| Crystal | Case | Method | Remark | Result |
|---|---|---|---|---|
| amorphous In-Zn oxide (In:Zn = 1:1) | defect-free, quenched sample 2 | HSE06 ΔSCF on r²SCAN geometries | such values missed their lab check; a learned potential made the glass | offset of the average oxygen 1s minus indium 3d binding-energy difference from the crystalline In2O3 value -0.16 eV; offset of the average oxygen 1s minus zinc 2p binding-energy difference from the crystalline ZnO value -0.41 eV |
| amorphous InGaZnO_x (In/Ga/Zn molar ratio 1/3/6) | undefected host, quenched structure no. 2 | LAK ΔSCF on r²SCAN geometries | such values missed their lab check; a learned potential made the glass | offset of the average oxygen 1s minus indium 3d binding-energy difference from the crystalline In2O3 value 0.20 eV; change in the average O 1s − Ga 2p binding energy difference relative to crystalline β-Ga2O3 -0.13 eV; offset of the average oxygen 1s minus zinc 2p binding-energy difference from the crystalline ZnO value -0.26 eV |
| amorphous InGaZnO_x (In/Ga/Zn molar ratio 3/1/2) | undefected host, quenched structure no. 5 | HSE06 ΔSCF on r²SCAN geometries | such values missed their lab check; a learned potential made the glass | offset of the average oxygen 1s minus indium 3d binding-energy difference from the crystalline In2O3 value 0.09 eV; change in the average O 1s − Ga 2p binding energy difference relative to crystalline β-Ga2O3 -0.33 eV; offset of the average oxygen 1s minus zinc 2p binding-energy difference from the crystalline ZnO value -0.28 eV |
| reduced-density amorphous InGaZnO4 (ρ = 5.24 g cm⁻³) | undefected host, quenched structure no. 5 | r²SCAN ΔSCF | such values missed their lab check; a learned potential made the glass | offset of the average oxygen 1s minus indium 3d binding-energy difference from the crystalline In2O3 value 0.04 eV; change in the average O 1s − Ga 2p binding energy difference relative to crystalline β-Ga2O3 -0.27 eV; offset of the average oxygen 1s minus zinc 2p binding-energy difference from the crystalline ZnO value -0.37 eV |